BaTeO3 (P2_1/m), (001) face, slab thickness = 13.5 Å
functional: HSE06@PBE
EA: 2.18 eV

anatase TiO2 (I4_1/amd), (110) face, slab thickness = 5.3 Å
functional: LDA
EA: 4.67 eV
expt.: TiO2 (anatase, I41/amd): electron affinity 3.9 eV

BiSbTe3, sheet
functional: HSE06@PBE
EA: 4.05 eV

ordered Cd0.8Zn0.2Te (Imm2), (100) face, slab thickness = 9.2 Å
functional: GGA-PBEsol
EA: 3.74 eV

SnO (Pmn2_1), 2D sheet, 1L
functional: PBE0@PBE
EA: 2.34 eV
expt.: SnO (P4/nmm): electron affinity 3.8 eV (printed film about 4 nm thick, UPS)

ordered Mg0.5Zn0.5Te (Pmn2_1), (100) face, slab thickness = 8.9 Å
functional: HSE
EA: 3.05 eV

GaAlNP (Cm), (010) surface, 8.7 Å film
functional: WC
EA: 3.98 eV

ordered In0.2Ga0.6Al0.2As (Cm), (010) face, slab thickness = 6.2 Å
functional: HSE06@PBE
EA: 4.48 eV